Calculated properties

tetragonal sodium gold fluoride NaAuF₄ (P4/mmm, no. 123) was studied in SG4, where its heat of formation equals -1.35 eV/atom.

Within PET-OMat-S (machine-learned potential), orthorhombic Ti₅TaCo₆ intermetallic (Cmmm, no. 65) is found to have a heat of formation of -0.35 eV/atom.

tetragonal Cd₃LaZr₂ intermetallic (P4/mmm, no. 123) was studied in PBEsol, where its heat of formation equals -0.18 eV/atom.

Within HSE06+D3(BJ), trigonal VTi₂S₂Se₄ (P3m1, no. 156) (remark: doubtful: it includes the strain energy of another functional's geometry) is found to have a heat of formation of -1.07 eV/atom.

Within PBEsol, cubic ReNiSn intermetallic (P4̄3m, no. 215) is found to have a heat of formation of 0.45 eV/atom.

Within LAK, tetragonal NiIn₄ intermetallic (I4/mmm, no. 139) (remark: doubtful: it includes the strain energy of another functional's geometry) is found to have a heat of formation of 0.05 eV/atom.

Within WC, CoN (Fm-3m) (remark: doubtful: it includes the strain energy of another functional's geometry) is found to have a heat of formation of 0.36 eV/atom.

orthorhombic barium copper oxide BaCu₂O₃ (Cmmm, no. 65) was studied in MS0 (remark: doubtful: it includes the strain energy of another functional's geometry), where its heat of formation equals -1.44 eV/atom.

CsZn4P2As (P4/mmm) was studied in PBEsol, where its heat of formation equals -0.29 eV/atom.

hexagonal TaSn₂ intermetallic (P6₄22, no. 181) was studied in OFR2, where its heat of formation equals 0.09 eV/atom.

Within r2SCAN, NTe (Cmcm) (started as P21/c) (remark: doubtful: it includes the strain energy of another functional's geometry) is found to have a heat of formation of 0.88 eV/atom.

Within HSE06, Au5Ag4Sb (P3m1) (remark: doubtful: it includes the strain energy of another functional's geometry) is found to have a heat of formation of 0.11 eV/atom.

tetragonal strontium hafnium selenide SrHfSe₃ (I4/mcm, no. 140) was studied in LDA, where its heat of formation equals -1.56 eV/atom.

monoclinic indium aluminum gallium antimonide InAl₂Ga₂Sb₅ (Cm, no. 8) (Cm ordering) was studied in HSE06, where its heat of formation equals -0.25 eV/atom.

Within LDA, cubic FeMn intermetallic (Pm3̄m, no. 221) (remark: doubtful: it includes the strain energy of another functional's geometry) is found to have a heat of formation of 0.23 eV/atom.

tetragonal PbHgSTe (I4̄m2, no. 119) was studied in r2SCAN+rVV10 (remark: doubtful: it includes the strain energy of another functional's geometry), where its heat of formation equals -0.27 eV/atom.

monoclinic AuOF (C2/m, no. 12) was studied in PBEsol, where its heat of formation equals -0.19 eV/atom.

Within MACE-MPA-0 (machine-learned potential), Co2Cu4AgNi (Pmm2) is found to have a heat of formation of 0.17 eV/atom.

monoclinic rubidium zinc iodide RbZn₂I₅ (C2, no. 5) was studied in WC, where its heat of formation equals -1.06 eV/atom.

cubic cesium lead fluoride Cs₂PbF₆ (Fm3̄m, no. 225) was studied in PBEsol, where its heat of formation equals -2.42 eV/atom.

tetragonal SmIrAl₆ intermetallic (P4/mmm, no. 123) was studied in SevenNet-0 (machine-learned potential) (remark: not the ground state), where its heat of formation equals -0.53 eV/atom.

Within OFR2, orthorhombic ordered PtSi₀.₂₅Ge₀.₇₅ (Pmm2, no. 25) (remark: doubtful: it includes the strain energy of another functional's geometry) is found to have a heat of formation of 0.36 eV/atom.

L21 Ni₂CuSn was studied in r2SCAN, where its heat of formation equals -0.11 eV/atom.

monoclinic iridium germanide Ir₅Ge (C2/m, no. 12) was studied in PET-MAD-S 1.6 (machine-learned potential), where its heat of formation equals 0.07 eV/atom.

Zr3NO (R-3) was studied in HSE06 (remark: doubtful: it includes the strain energy of another functional's geometry), where its heat of formation equals -1.91 eV/atom.

monoclinic Rh₈AgAu intermetallic (P2/m, no. 10) was studied in r2SCAN, where its heat of formation equals 0.08 eV/atom.

cubic ZrMnCoSn intermetallic (F4̄3m, no. 216) was studied in LDA, where its heat of formation equals -0.26 eV/atom.

hexagonal BaRh₃Cd₂ intermetallic (P6/mmm, no. 191) was studied in HSE06 (remark: doubtful: it includes the strain energy of another functional's geometry), where its heat of formation equals -0.18 eV/atom.

Within HSE06, tetragonal Hf₅Cd₄Al intermetallic (P4/mmm, no. 123) is found to have a heat of formation of -0.05 eV/atom.

tetragonal calcium tin antimonide CaSnSb₂ (I4̄2d, no. 122) was studied in PBEsol, where its heat of formation equals -0.27 eV/atom.

Zr4NiGa (P4/mcc) was studied in r2SCAN, where its heat of formation equals -0.40 eV/atom.

Within r2SCAN, trigonal Ag₇Ga₂ intermetallic (P3̄m1, no. 164) is found to have a heat of formation of 0.03 eV/atom.